perovskite KMgF₃
functional: a learned potential, quasi-harmonic to first order, on a structure that the potential relaxed and DFT didn't
axial thermal expansivity (1/c)(dc/dT) at 300 K from an ML potential: 17.6 10⁻⁶/K

rhombohedral BaAuBH₄ in R3m
functional: HSE06
theoretical minimum direct band gap: 3.09 eV